First-principles data

formula & space group & theory & remark & energy of mixing from Cs2CaTe2 and Cs2CaS2 in the Ibam structure [meV/atom] \\
\hline
CaCs$_{2}$TeS & Ima2 & HSE06 & doubtful: the cell and its end members may not have kept one structure & 8.032 \\